First-principles data

Q: What does DFT-r2SCAN give for PrCuAl (space group P-62m)?
A: The heat of formation is -0.38 eV/atom.

Q: What does r²SCAN+rVV10 give for Rb2PdP2 (space group Cmcm)?
A: The heat of formation is -0.62 eV/atom.

Q: What does rev-vdW-DF2 give for MoP2S2 (space group P3m1)?
A: The heat of formation is -0.55 eV/atom.

Task: estimate the DFT-r2SCAN result for BaMn2As2 (space group I4/mmm).
Answer: heat of formation -0.99 eV/atom

Task: estimate the r²SCAN+rVV10 result for Mg5OS4 (space group R-3m).
Answer: heat of formation -1.82 eV/atom

Task: estimate the r²SCANh result for iseite (Mn2Mo3O8).
Answer: heat of formation -2.13 eV/atom

Task: estimate the DFT-r2SCAN result for SrZn2Al2Ge2 (space group P-3m1).
Answer: heat of formation -0.21 eV/atom

Task: estimate the r²SCAN+rVV10 result for InGa3S4 (space group P3m1).
Answer: heat of formation -0.73 eV/atom

Q: What does DFT-r2SCAN give for Re8RuOs (space group Pm)?
A: The heat of formation is -0.05 eV/atom.

Q: What does DFT-r2SCAN give for Mn2Ru4N (space group P-3m1)?
A: The heat of formation is -0.18 eV/atom.

Q: What does DFT-HSE06 give for CeHfO4 (space group P-4m2)?
A: The heat of formation is -3.46 eV/atom.

Task: estimate the DFT-r2SCAN result for ordered RbGa0.5Al0.5Sn2 (space group P2_1).
Answer: heat of formation -0.17 eV/atom